First-principles data

## Ca2ZrTiO6 [C2/m]
rigid-ion Morse (force field) results
K_0: 184 GPa

## Si2CGe [P3m1, no. 156], (11-20) slab, 5.1 Å thin film
DFT (PBEsol) results
mean NN distance: 1.995 angstrom
slab thickness d between the centres of the outermost atoms: 4.600 angstrom
minimum interatomic distance: 1.798 angstrom

## AgTaO3 [R-3c, no. 167]
DFT (PBEsol) results
unit cell dimension a: 5.478 angstrom
unit-cell edge length c: 13.82 angstrom

## ScTaC2 [R-3m], (11-20) surface, 4.8 Å film
PET-MAD-S 1.6 (machine-learned potential) results
specific surface energy: 3.55 J/m^2

## beta-InGaO3, (100) slab, 12.9 Å thin film
PBEsol+D3(BJ) results
ionization potential: 6.66 eV

## Al3Sn [I4/mmm, no. 139], (100) slab, 4.3 Å thin film
revPBE+SOC results
remark: doubtful: it includes the strain energy of another functional's geometry
specific surface energy: 0.44 J/m^2

## CaCdF4 [P4/mmm, no. 123], (101) slab, 6.4 Å thin film
DFT (PBE) results
E_vac − E_CBM: 3.79 eV

## W4SeS7, freestanding sheet
DFT-LDA results
remark: doubtful
ionization potential: 5.95 eV

## alpha-cristobalite SiO2 [P41212], neutral Si vacancy, 24-atom cell, Si-rich
MACE-MPA-0 (machine-learned potential) results
defect formation enthalpy ΔH_f: 15.99 eV

## BaSrTi2O6 [Fm-3m]
r2SCAN meta-GGA results
volume per atom: 12.3 Å3/atom

## WSiC2 [P3m1, no. 156], (11-20) slab, 9.3 Å thin film
DFT (PBE) results
work function: 4.54 eV

## Lu2VAsO8 [I-4m2, no. 119]
r2SCAN meta-GGA results
theoretical energy gap: 3.83 eV

## AlBNSb [R3m], (11-20) surface, 8.5 Å film
DFT-LDA results
work function: 4.44 eV

## Ir, neutral lattice vacancy, relative to the pure elements, supercell of 27 atoms
MEAM (force field) results
defect formation enthalpy ΔH_f: 3.50 eV
lab value: Ir (Fm-3m): vacancy formation energy 1.97 eV

## Al2CS [R3m], (11-20) surface, 8.6 Å film
DFT (PBE) results
ionization potential: 4.61 eV

## MgZnO2 [P3m1, no. 156], (11-20) slab, 9.8 Å thin film
DFT (PBEsol) results
specific surface energy: 1.25 J/m^2

## ZrNiAl [P-62m, no. 189], (10-10) slab, 11.8 Å thin film
DFT (PBEsol) results
work function: 3.75 eV

## GaAl5P6 [C2/m]
PET-OMat-S (machine-learned potential) results
E_form: -0.29 eV/atom

## LiO4I [I41/a], sheet, 5 layers
PBE+D3(BJ) results
remark: doubtful
orientationally averaged effective hole mass (harmonic average): 3.490 m_0

## GeSiO4 [P21/c, no. 14], (010) slab, 10.9 Å thin film
PBE+D3 results
ionization potential: 8.32 eV

## TiB [Pnma], (001) surface, 4.5 Å film
DFT (PBEsol) results
theoretical energy gap: 0.00 eV
lab value: bulk TiB (Pnma): band gap 0 eV (a metal, no gap)

## MnRh [Pm-3m, no. 221], (110) slab, 8.4 Å thin film
DFT-LDA results
mean NN distance: 2.495 angstrom
slab thickness d between the centres of the outermost atoms: 6.392 angstrom
minimum interatomic distance: 2.440 angstrom

## rocksalt InN, (001) slab, 9.4 Å thin film
MACE-MPA-0 (machine-learned potential) results
specific surface energy: 0.74 J/m^2

## In3GaSe4 [P3m1], Te substituting for Se (site 4 of 4), 1 in 16
r2SCAN+D3(BJ) results
remark: doubtful: it includes the strain energy of another functional's geometry
energy of substitution: 0.61 eV